formula & space group & theory & result \\
\hline
Ba2PbUO6 & Fm-3m & r2SCAN meta-GGA & main component Vzz of the EFG tensor at Ba 0.00 ×10²¹ V/m²; main component Vzz of the EFG tensor at Pb 0.00 ×10²¹ V/m²; main component Vzz of the EFG tensor at U 0.00 ×10²¹ V/m²; main component Vzz of the EFG tensor at O 0.88 ×10²¹ V/m²; EFG asymmetry parameter η at the O site 0.00; magnitude of the O quadrupole coupling constant 0.547 MHz \\
monoclinic Be2 Cu1 F6 & C2/c & r2SCAN+U & main component Vzz of the EFG tensor at Cu -25.2 ×10²¹ V/m²; EFG asymmetry parameter η at the Cu site 0.03; magnitude of the Cu quadrupole coupling constant 134 MHz; frequency of the uppermost Cu NQR line 67.1 MHz; main component Vzz of the EFG tensor at Be 0.16 ×10²¹ V/m²; EFG asymmetry parameter η at the Be site 0.26 \\
antiperovskite tetramanganese nitride & - & r2SCAN meta-GGA & main component Vzz of the EFG tensor at N 0.00 ×10²¹ V/m² \\
triclinic F12 Fe1 Ta2 & P-1 & r2SCAN+U+rVV10 & main component Vzz of the EFG tensor at Fe 18.5 ×10²¹ V/m²; EFG asymmetry parameter η at the Fe site 0.04; main component Vzz of the EFG tensor at Ta 7.23 ×10²¹ V/m²; EFG asymmetry parameter η at the Ta site 0.26; magnitude of the Ta quadrupole coupling constant 554 MHz; frequency of the uppermost Ta NQR line 118 MHz \\
IrCu2Zn & P4/mmm & r2SCAN meta-GGA & main component Vzz of the EFG tensor at Cu 3.98 ×10²¹ V/m²; EFG asymmetry parameter η at the Cu site 0.34; magnitude of the Cu quadrupole coupling constant 21.2 MHz; frequency of the uppermost Cu NQR line 10.8 MHz; main component Vzz of the EFG tensor at Zn 5.78 ×10²¹ V/m²; EFG asymmetry parameter η at the Zn site 0.00 \\
tetragonal Ba2 Bi4 Pt3 Rh1 & P-4m2 & r2SCAN+rVV10 & main component Vzz of the EFG tensor at Ba -0.57 ×10²¹ V/m²; EFG asymmetry parameter η at the Ba site 0.54; magnitude of the Ba quadrupole coupling constant 3.27 MHz; frequency of the uppermost Ba NQR line 1.71 MHz; main component Vzz of the EFG tensor at Rh 2.28 ×10²¹ V/m²; EFG asymmetry parameter η at the Rh site 0.00 \\
rhombohedral Ca2 La1 Ni9 & R-3m & r2SCAN meta-GGA & main component Vzz of the EFG tensor at Ca 0.03 ×10²¹ V/m²; main component Vzz of the EFG tensor at La 9.70 ×10²¹ V/m²; EFG asymmetry parameter η at the La site 0.00; magnitude of the La quadrupole coupling constant 48.3 MHz; frequency of the uppermost La NQR line 10.3 MHz \\
monoclinic Cd1 Cl5 Co1 K1 & C2/c & r2SCAN+U+rVV10 & main component Vzz of the EFG tensor at K 1.96 ×10²¹ V/m²; EFG asymmetry parameter η at the K site 0.09; magnitude of the K quadrupole coupling constant 2.86 MHz; frequency of the uppermost K NQR line 1.43 MHz; main component Vzz of the EFG tensor at Cd -8.74 ×10²¹ V/m²; EFG asymmetry parameter η at the Cd site 0.33 \\